BeSnSb2 (space group I-42d) by G₀W₀@HSE06 with spin-orbit coupling → inversion energy by G0W0 (negative if inverted) 0.82 eV, margin of the class by G0W0 0.82 eV
Sn5Se7 (space group C2/m) by G₀W₀@HSE06 with spin-orbit coupling → inversion energy by G0W0 (negative if inverted) 0.96 eV, margin of the class by G0W0 0.96 eV
rock-salt ScAs (space group Fm-3m) by G₀W₀@HSE06 with spin-orbit coupling → inversion energy by G0W0 (negative if inverted) 0.69 eV, margin of the class by G0W0 0.69 eV